Simulation summary

single As dopant replacing a host atom 2.2 Å under the Nb(110) surface by rev-vdW-DF2 (remark: this method missed its lab check on pure metals) => substitution energy (As taken from gaseous AsH3 minus 3/2 H2, Nb returned to solid Nb) -1.39 eV, segregation energy (from the like site 4.6 Å deep, negative if this site is favored) 0.54 eV
Al/Rh-terminated RhAl(110) with one Rh atom 4.3 Å below the surface replaced by P by BEEF-vdW on rescaled rev-vdW-DF2 geometries (remark: the same calculation in rev-vdW-DF2 missed its lab check on pure metals) => substitution energy (P taken from gaseous PH3 minus 3/2 H2, Rh returned to solid Rh) 3.36 eV
Si/Ti-terminated Ti5Si3(0001) with one Ti atom 0.2 Å below the surface replaced by Cl, Cl displaced from the lattice site after relaxation by BEEF-vdW on rescaled rev-vdW-DF2 geometries (remark: the same calculation in rev-vdW-DF2 missed its lab check on pure metals) => substitution energy (Cl taken from gaseous HCl minus ½ H2, Ti returned to solid Ti) -0.49 eV
single C-for-W substitution 3.1 Å under the terminating Si plane of tetragonal WSi2(112), C displaced from the lattice site after relaxation by RPBE on rescaled rev-vdW-DF2 geometries (remark: the same calculation in rev-vdW-DF2 missed its lab check on pure metals; a host atom moved far off its site; metastable, as a structure with a displaced host atom lies lower) => substitution energy (C taken from gaseous CH4 minus 2 H2, W returned to solid W) 5.71 eV
F in place of one Al atom 4.9 Å below the Al/Sc-terminated Al3Sc(111) surface, F relaxes off the site by rev-vdW-DF2 (remark: this method missed its lab check on pure metals) => substitution energy (F taken from gaseous HF minus ½ H2, Al returned to solid Al) 0.86 eV
Cu_Co defect 3.8 Å beneath the Si-terminated (111) surface of CoSi2 by r2SCAN+rVV10 on rescaled rev-vdW-DF2 geometries (remark: the same calculation in rev-vdW-DF2 missed its lab check on pure metals; the thin clean slab is slightly more stable with its upper planes slid) => substitution energy (Cu taken from solid Cu, Co returned to ferromagnetic solid Co) 1.17 eV
Zn in place of one Mo atom 5.0 Å below the Si-terminated tetragonal MoSi2(112) surface by RPBE on rescaled rev-vdW-DF2 geometries (remark: the same calculation in rev-vdW-DF2 missed its lab check on pure metals) => substitution energy (Zn taken from solid Zn, Mo returned to solid Mo) 3.34 eV
single Ge_Rh defect on a site 2.2 Å under the stepped (211) surface of Rh by RPBE on rescaled rev-vdW-DF2 geometries (remark: the same calculation in rev-vdW-DF2 missed its lab check on pure metals) => substitution energy (Ge taken from solid Ge, Rh returned to solid Rh) -0.94 eV, segregation energy (from the like site 4.5 Å deep, negative if this site is favored) -0.39 eV
Si-terminated TaSi2(10-12) surface with one Si atom at 1.9 Å depth replaced by In by RPBE on rescaled rev-vdW-DF2 geometries (remark: the same calculation in rev-vdW-DF2 missed its lab check on pure metals) => substitution energy (In taken from gaseous InH3 minus 3/2 H2, Si returned to solid Si) 0.65 eV, segregation energy (from the like site 4.2 Å deep, negative if this site is favored) 0.24 eV
substitutional Hf atom in the topmost atomic layer of the stepped Ru(10-15) surface by BEEF-vdW on rescaled rev-vdW-DF2 geometries (remark: the same calculation in rev-vdW-DF2 missed its lab check on pure metals) => substitution energy (Hf taken from solid Hf, Ru returned to solid Ru) -1.65 eV, segregation energy (from the like site 3.9 Å deep, negative if this site is favored) -0.70 eV
Ti substituting for one Si atom in the top layer of the Co/Si-terminated CoSi(100) surface by RPBE on rescaled rev-vdW-DF2 geometries (remark: the same calculation in rev-vdW-DF2 missed its lab check on pure metals; the clean slab may be magnetic) => substitution energy (Ti taken from solid Ti, Si returned to solid Si) 0.20 eV
Ta in place of one Cu atom 3.5 Å below the Al-terminated θ-CuAl2(001) surface by r2SCAN+rVV10 on rescaled rev-vdW-DF2 geometries (remark: the same calculation in rev-vdW-DF2 missed its lab check on pure metals; a whole plane shifted sideways, so it may depend on the slab's size) => substitution energy (Ta taken from solid Ta, Cu returned to solid Cu) 2.13 eV
Sn-doped W(110) (one substitutional Sn in the topmost layer) by rev-vdW-DF2 (remark: this method missed its lab check on pure metals) => substitution energy (Sn taken from solid α-Sn, W returned to solid W) -1.33 eV, segregation energy (from the like site 4.4 Å deep, negative if this site is favored) -3.12 eV
F in place of one Ir atom 4.4 Å below the Ir(111) surface by RPBE on rescaled rev-vdW-DF2 geometries (remark: the same calculation in rev-vdW-DF2 missed its lab check on pure metals) => substitution energy (F taken from gaseous HF minus ½ H2, Ir returned to solid Ir) 4.83 eV
H_Ru defect 4.3 Å beneath the Al-terminated (100) surface of RuAl, H sits at the side of the vacancy, whose formation is included by r2SCAN+rVV10 on rescaled rev-vdW-DF2 geometries (remark: the same calculation in rev-vdW-DF2 missed its lab check on pure metals) => substitution energy (H taken from gaseous ½ H2, Ru returned to solid Ru) 1.54 eV
Ni/Si-terminated NiSi(010) with one Si atom 3.3 Å below the surface replaced by B, lattice parameters b < a < c by rev-vdW-DF2 (remark: this method missed its lab check on pure metals) => substitution energy (B taken from gaseous BH3 minus 3/2 H2, Si returned to solid Si) 0.18 eV, segregation energy (from the like site 5.0 Å deep, negative if this site is favored) 0.05 eV